DFT results

formula & system & functional & remark & Ga 2p3/2 core-electron binding energy (CEBE) from the adsorbate-free substrate's vacuum level on a scale anchored to one measured line [eV] \\
\hline
clean amorphous InGaZnO$_4$ & surface Ga atom (bonded to H and 3 O; 1.9 Å below the adsorbate-free surface's top heavy atom) beside reacted trisilylamine (split into H8NSi3 (on O and Zn) and H (on Ga)), coverage 0.86 × 10¹⁴ cm⁻² & r²SCAN ΔSCF on r²SCAN+rVV10 geometries & its lab check passed, but had no case like this; one small patch, and a learned potential made the glass; its calibration, in a metal, may not carry over; other products may be lower & 1122.99 \\